Calculations on the initial uptake of bis(ethylbenzene)molybdenum with no inhibitor on H/Si(100)-(2×1) (1 H per dimer atom) vs a-SiO2 (OH density 4.1 nm⁻²) (partial pressure of the precursor: 10 Pa) with transition-state theory on rev-vdW-DF2//r2SCAN+rVV10 (no better than guessing on published processes) (remark: this method missed its lab check on sticking probabilities; first steps on ideal surfaces, not a film's selectivity; one patch of a glass that a learned potential made; the limits are for a further step that takes 1 s or no time; the slab has a lower form; this approach missed its lab check on selectivity; uptake on H-terminated Si is rough; uptake on SiO2 is rough) yield a lower bound on log10 of the ratio of the uptake rate on H-terminated Si to that on SiO2 at 150 °C of -15.1, a lower bound on log10 of the ratio of the uptake rate on H-terminated Si to that on SiO2 at 250 °C of -12.2, a lower bound on log10 of the ratio of the uptake rate on H-terminated Si to that on SiO2 at 350 °C of -10.2, an upper bound on log10 of the ratio of the uptake rate on H-terminated Si to that on SiO2 at 150 °C of -5.6, an upper bound on log10 of the ratio of the uptake rate on H-terminated Si to that on SiO2 at 250 °C of -1.8 and an upper bound on log10 of the ratio of the uptake rate on H-terminated Si to that on SiO2 at 350 °C of 0.7.